Computed values

Li(110) on top of Ti2O3(01-12) / r²SCAN+rVV10 / work of separation: 1.32 J/m² / shortest distance across: 1.84 Å / contact potential: 0.401 eV
β-Ga1.75In0.25O3/β-Ga1.75Al0.25O3 heterojunction on a (−201) β-Ga2O3 substrate / a dielectric-dependent hybrid + spin-orbit coupling / electron barrier from the first layer into the second: 0.208 eV / computed first layer's gap: 4.87 eV / computed second layer's gap: 5.25 eV
R-3m GaGeTe(0001) on Fd-3m Ge(111) / r²SCAN+rVV10 with HSE06 band edges / valence offset (film less substrate): -0.111 eV / conduction offset (film less substrate): 0.0218 eV
Ta2O5(100) (B-type pentoxide type) covered by Cu(001) / r²SCAN+rVV10 with HSE06 band edges / electron barrier: 0.570 eV
Ru(0001) on GeO2(101) (rutile structure) / r²SCAN+rVV10 (remark: this method failed a lab check: a work of adhesion's change between two substrates) / work of separation: 2.07 J/m² / work of adhesion (at most twice the metal's surface energy): 2.07 J/m² / contact angle: 111 degrees
C2/m TaAs2(100) on Cmcm BaPdS2(110) / r²SCAN+rVV10 / shortest distance across: 2.34 Å / interface dipole: 2.09 eV
TaGe2(0001) on top of Ag(111) / r²SCAN+rVV10 / work of separation: 2.25 J/m² / shortest distance across: 2.74 Å / contact potential: 0.0315 eV
Sc/SiGe(110) interface / r²SCAN with HSE06 band edges / electron barrier: 0.458 eV / hole barrier: 0.576 eV
film of hexagonal C(0001) on NaInSe2(10-14) / r²SCAN+rVV10 with HSE06 band edges (remark: this method failed a lab check: a barrier's change between two metals on one substrate) / electron barrier: 0.608 eV / hole barrier: 1.17 eV
film of TiN(100) on KBr(100) / r²SCAN+rVV10 with HSE06 band edges (remark: this method failed a lab check: a barrier's change between two metals on one substrate) / electron barrier: 1.30 eV / hole barrier: 4.22 eV
Tb/InAs(001) interface / r²SCAN with HSE06 band edges (remark: this method failed a lab check: a barrier's change between two contacts on one III–V crystal; this method failed a lab check: a barrier's change between two nitrides or other such compounds on Si or Ge; 4f levels left out) / electron barrier: -0.689 eV / hole barrier: 0.938 eV
MgPSe3 on BiOBr / HSE06 with r²SCAN's spin-orbit shift / computed lower sheet's gap: 3.08 eV / computed upper sheet's gap: 3.04 eV